Compound  Space group  Case  Theory  Remark  Highest optical phonon frequency at Γ [cm-1]
ScInAl2N4  P2/m  -  PBEsol  without LO-TO splitting  658
monoclinic CsSnH (cesium tin hydride)  P2_1/m  -  HSE06  without LO-TO splitting  1545
cubic Mg2NiZn intermetallic  Fm-3m  -  PET-OMat-S (machine-learned potential)  without LO-TO splitting  277
orthorhombic ordered Ba0.5Sr0.5PtGe3  Amm2  -0.5% uniaxial strain along [001]  r2SCAN  without LO-TO splitting  232
tetragonal ordered Cd0.5Zn0.5PbAs2  I-4  -  PBEsol  without LO-TO splitting  221
ScNbO4  C2/c  -  r2SCAN  without LO-TO splitting  807
orthorhombic NaBiZr2O6 (sodium bismuth zirconium oxide)  Imm2  -  MACE-MPA-0 (machine-learned potential)  without LO-TO splitting  737
tetragonal Cu2CaSiSe4  I-42m  -  HSE06  without LO-TO splitting  423
LaLuY2O6  Pm  +0.5% uniaxial strain along [100]  PBEsol  without LO-TO splitting  576
orthorhombic Li2MgI4 (lithium magnesium iodide)  Cmmm  -  r2SCAN  doubtful: two programs disagree under PBEsol; without LO-TO splitting  290
orthorhombic ordered InP0.8Sb0.2  Imm2  -3.6% biaxial strain in the (100) plane, other dimensions held  PBEsol  without LO-TO splitting  360
He  Pm-3n  -  LDA  without LO-TO splitting  316